Calculated properties

With r²SCAN+U, we obtain for trigonal Cs2NiPdF6 [P-3m1, trigonal] a ΔEf of -2.4 eV atom⁻¹.
With G₀W₀@r²SCAN, we obtain for hexagonal BaP2N4 [P6322, hexagonal] (start: r²SCAN) a min. Eg^dir (G0W0, r2SCAN start) of 4.77 eV and a smallest vertical gap minus band gap by single-shot GW on r2SCAN orbitals of 0.19 eV.
With r2SCAN, we obtain for monoclinic NaAg2F6 [C2/c, monoclinic] a ΔEf of -1.6 eV atom⁻¹.
Calculations on AgNS2O4F2 [C2] with r2SCAN yield a density of 3.27 g/cm³, a ΔE vs. competing phases of 128 meV/atom and a cohesion energy of 3.73 eV atom⁻¹.